DFT results

Q: What does PET-OMAD-S (machine-learned potential) give for Cs$_{2}$GeCl$_{5}$Br in I4mm, #107 (+3% strain applied along the [001] axis)?
A: The E$_{strain}$ is 0.989 meV/atom and the σ$_{uniaxial}$ (tensile > 0) is 0.355 GPa.

Task: estimate the HSE06 result for Ga$_{2}$MgS$_{4}$ in R3m, #160.
Answer: formation enthalpy -0.90 eV atom⁻¹

Task: estimate the rVV10 result for Xe in Im-3m.
Answer: atomic volume 55.5 A^3/atom

Task: estimate the r2SCAN result for D8m W$_{5}$Si$_{3}$ (+1.6% equibiaxial strain in (110)).
Answer: ε$_{zz}$ (z normal to the (110) plane) -1.117 %

Task: estimate the revTPSS result for RbKHgSb in P-6m2 (remark: doubtful: it includes the strain energy of another functional's geometry).
Answer: formation enthalpy -0.26 eV atom⁻¹

Task: estimate the PET-OMat-S (machine-learned potential) result for IrNi3Cu6Al2 in P3m1.
Answer: formation enthalpy -0.12 eV atom⁻¹

Task: estimate the LAK result for Ru in Pm$\bar{3}$n, #223.
Answer: near-Fermi-level density of states (DOS, window half-width ≈ 0.2 eV) 1.279 states/eV per atom

Task: estimate the MACE-MPA-0 (machine-learned potential) result for CdAlNO in Pmc21.
Answer: B$_{0}$ 125 GPa